Task: estimate the PBE result for LiSr₃CaGaAs₄ (No. 8).
Answer: average Ca nearest-neighbor distance 2.873 Å and average Sr nearest-neighbor distance 3.073 Å

Q: What does PBE give for LiSr₂Ca₂GaAs₄ (No. 8)?
A: The average Ca nearest-neighbor distance is 2.908 Å and the average Sr nearest-neighbor distance is 3.007 Å.